Calculated properties

NaInTe2 [I4/mcm]
functional: r2SCAN+rVV10
sodium electric field gradient (Vzz): 0.167 ×10²¹ V/m²
η of the EFG at Na: 0.00
Na NQCC (absolute value): 0.421 MHz
highest zero-field quadrupole resonance frequency of the Na nuclei: 0.211 MHz
indium electric field gradient (Vzz): -1.91 ×10²¹ V/m²
η of the EFG at In: 0.00

monoclinic K3Ca2NpSe6 [C2/m, monoclinic]
functional: r2SCAN+rVV10
nearest-neighbour bond length d(Np–Se): 2.78 Å
nearest-neighbour bond length d(Ca–Se): 2.96 Å
nearest-neighbour bond length d(K–Se): 3.23 Å

tetragonal YPt6Sn [P4/mmm, tetragonal]
functional: DFT (r2SCAN)
shortest Pt–Pt distance: 2.83 Å
nearest-neighbour bond length d(Pt–Sn): 2.83 Å
nearest-neighbour bond length d(Y–Pt): 2.88 Å

Cu7P12S9Br7 [P63mc]
functional: DFT (r2SCAN)
B/G ratio: 2.00
longitudinal speed of sound: 3.49 km/s
speed of sound (transverse waves): 1.91 km/s
vm: 2.13 km/s
Debye temperature: 224 K
lower limit of lattice thermal conductivity: 0.51 W/m·K

monoclinic Ca2LaSbO6 [Pc, monoclinic]
functional: DFT (r2SCAN)
average QTAIM atomic volume of Ca: 11.7 Å^3
average QTAIM atomic volume of La: 18.4 Å^3
average QTAIM atomic volume of Sb: 8.8 Å^3
average QTAIM atomic volume of O: 14.3 Å^3

monoclinic TlOsHCl6 [Cm, monoclinic]
functional: r2SCAN+rVV10
magnetization M: 0.00 μB per atom

hexagonal Ra3Ir(CN)3 [P63/m, hexagonal]
functional: DFT (r2SCAN)
convex hull distance ΔE_hull: 0.0 meV atom⁻¹
E_coh: 5.55 eV/atom
mass density: 6.80 g/cc
formation energy E_f calculated with spin–orbit coupling (SOC): -0.676 eV/atom

rhombohedral PbCo2SbO6 [R3, rhombohedral]
functional: r2SCAN+U shifted to the HSE06 gap
no(589 nm): 2.20
RI at 589 nm (along c): 2.17

monoclinic Y5Ru2O12 [C2/m, monoclinic]
functional: DFT (r2SCAN)
nearest-neighbour bond length d(Ru–O): 1.94 Å
nearest-neighbour bond length d(Y–O): 2.21 Å

ZrPtSi [Pnma]
functional: DFT (r2SCAN)
real part of the dielectric function at 633 nm: 7.4
absorptive part ε2 of the complex permittivity for 633 nm light: 25

monoclinic LaMgAuTe3 [P21/m, monoclinic]
functional: r2SCAN shifted to the HSE06 gap + SOC
refractive index at 589 nm for light polarized almost perpendicular to the bc plane: 3.89
refractive index along the b axis at 589 nm: 4.02
refractive index at 589 nm at 8° to the c axis: 4.23

Ca8PdAg2 [C2/m]
functional: DFT (r2SCAN)
interband part of Im ε(ω) at a photon energy of 3 eV: 3.6
interband part of Im ε(ω) at a photon energy of 5 eV: 3.6

cubic ZrCu2Zn [Fm-3m, cubic]
functional: DFT (r2SCAN)
C11: 178 GPa
C12: 117 GPa
C44: 68.7 GPa

monoclinic Cs2Tm2HfS6 [C2/m, monoclinic]
functional: r2SCAN+rVV10
nearest-neighbour bond length d(Hf–S): 2.57 Å
nearest-neighbour bond length d(Tm–S): 2.69 Å
nearest-neighbour bond length d(Cs–S): 3.43 Å

monoclinic Fe2Co5Pt5 [C2/m, monoclinic]
functional: DFT (r2SCAN)
magnetic polarization J: 1.34 T
spin polarization at the Fermi level: -60 %

cubic ZrCo2Zn [Fm-3m, cubic]
functional: DFT (r2SCAN)
cell volume per atom: 13.9 Å^3/atom